First-principles data

## Y4Mg3Zn (P4/mmm)
r2SCAN+rVV10 results
E_form: -0.17 eV per atom